First-principles data

(11-20) Au2 Ga2 Hf1 La1 surface (P-6m2, No. 187), thickness t = 4.4 Å
functional: r2SCAN
surface energy: 1.37 J/m2

MgTi4O8 (F-43m), (001) surface, 12.6 Å film
functional: BEEF-vdW
remark: doubtful: it includes the strain energy of another functional's geometry
surface energy: 0.65 J/m2

(0 0 1) Al1 Au2 surface (Pnma, No. 62), thickness t = 4.4 Å
functional: PBEsol
surface energy: 1.28 J/m2

BaCo2Ga5 (Immm), (010) surface, 13.7 Å film
functional: N12
remark: doubtful: it includes the strain energy of another functional's geometry
surface energy: 1.15 J/m2

Mg2Pd3Sb (P-3m1), (10-10) surface, 11.7 Å film
functional: PBEsol
surface energy: 1.19 J/m2

(1 0 0) tetragonal Heusler FeRh2Sn surface, thickness t = 8.2 Å
functional: LDA
remark: doubtful: it includes the strain energy of another functional's geometry
surface energy: 2.15 J/m2

(11-20) Au1 Ba1 Sn1 surface (P-6m2, No. 187), thickness t = 7.3 Å
functional: SG4
remark: doubtful: it includes the strain energy of another functional's geometry
surface energy: 0.76 J/m2

(1 1 0) Al2 Ru3 Ta1 Ti4 surface (P4mm, No. 99), thickness t = 8.5 Å
functional: HSE06
remark: doubtful: it includes the strain energy of another functional's geometry
surface energy: 2.07 J/m2

(1 0 0) Co1 P2 U1 surface (P4/nmm, No. 129), thickness t = 5.5 Å
functional: PBEsol
surface energy: 1.90 J/m2

orthorhombic LuFeO3 (Pnma), (100) surface, 11.0 Å film
functional: HSE12s
remark: doubtful: it includes the strain energy of another functional's geometry
surface energy: 1.39 J/m2

(1 0 0) Ga5 P2 Sb3 surface (Imm2, No. 44), thickness t = 6.2 Å
functional: PBEsol
surface energy: 0.65 J/m2

iron(II) fluoride (FeF2) (C2/m, No. 12), (1 1 0) slab, thickness t = 3.7 Å
functional: PBEsol
remark: not the ground state
surface energy: 0.32 J/m2

Hf2ZrTiN4 (P3m1), (11-20) surface, 4.6 Å film
functional: r2SCAN
surface energy: 2.61 J/m2

(1 1 1) B1 Ir6 Sc2 surface (Fm-3m, No. 225), thickness t = 13.8 Å
functional: LDA
remark: doubtful: it includes the strain energy of another functional's geometry
surface energy: 3.04 J/m2

(1 0 0) Nb1 Sc1 Si1 surface (P4/nmm, No. 129), thickness t = 9.6 Å
functional: PET-OMAD-S (machine-learned potential)
surface energy: 1.99 J/m2

tungsten dioxide (WO2) (Fm-3m, No. 225), (1 1 1) slab, thickness t = 14.1 Å
functional: HSE06
remark: doubtful: it includes the strain energy of another functional's geometry
surface energy: 0.88 J/m2

hafnium oxide (HfO2) (P42/nmc, No. 137), (1 0 0) slab, thickness t = 7.1 Å
functional: PBEsol
remark: doubtful: the cells may differ in a second way, such as a distortion that only some of them made, so their differences needn't come from the stated change
surface energy: 1.20 J/m2

lead sulfide (PbS) (P21/m, No. 11), (0 1 0) slab, thickness t = 4.0 Å
functional: r2SCAN
remark: doubtful
surface energy: 0.25 J/m2

(0 1 0) Cd1 Mg1 S1 Se1 surface (Pmc21, No. 26), thickness t = 21.5 Å
functional: r2SCAN
surface energy: 0.40 J/m2

(1 0 0) Co1 Fe5 Mn2 surface (I4mm, No. 107), thickness t = 9.8 Å
functional: MEAM (force field)
surface energy: 2.07 J/m2

(10-10) Ga2 Ru1 Y6 surface (P-62m, No. 189), thickness t = 20.0 Å
functional: r2SCAN
surface energy: 1.08 J/m2

(11-20) Ba1 Cu1 Si1 surface (P-6m2, No. 187), thickness t = 10.3 Å
functional: HSE06
remark: doubtful: it includes the strain energy of another functional's geometry
surface energy: 0.74 J/m2

(1 0 0) Al1 Ga4 P1 Sb4 surface (Imm2, No. 44), thickness t = 4.2 Å
functional: PET-OMAD-S (machine-learned potential)
surface energy: 0.51 J/m2

(0 1 0) Au1 Ni1 Sr3 surface (C2/m, No. 12), thickness t = 8.2 Å
functional: PBEsol
surface energy: 0.58 J/m2

(0 0 1) O3 V1 Zn1 surface (P-1, No. 2), thickness t = 10.0 Å
functional: MS1
remark: doubtful: it includes the strain energy of another functional's geometry
surface energy: 0.51 J/m2

BaPd4Ge4 (I4/m), (100) surface, 8.6 Å film
functional: MS-PBEl
remark: doubtful: it includes the strain energy of another functional's geometry
surface energy: 0.69 J/m2

(1 0 1) Ag1 Ca1 Ge1 Ni1 surface (P4/nmm, No. 129), thickness t = 11.0 Å
functional: PET-OMat-S (machine-learned potential)
surface energy: 0.54 J/m2

BaPdZnAl (R3m), (11-20) surface, 4.4 Å film
functional: PET-OMAD-S (machine-learned potential)
surface energy: 0.89 J/m2

(1 0 0) Cu2 Hf1 S3 surface (P21/m, No. 11), thickness t = 6.0 Å
functional: r2SCAN+D3(BJ)-ATM
surface energy: 0.45 J/m2

(10-10) Ga1 Ni1 Pt1 Sc1 surface (P63mc, No. 186), thickness t = 14.4 Å
functional: HSEsol
remark: doubtful: it includes the strain energy of another functional's geometry
surface energy: 2.15 J/m2

Ti2Pd2Ag (P4/mbm), (100) surface, 11.1 Å film
functional: r2SCAN
surface energy: 1.98 J/m2

Pb4SnSe2Te3 (Imm2), (100) surface, 8.9 Å film
functional: r2SCAN
surface energy: 0.22 J/m2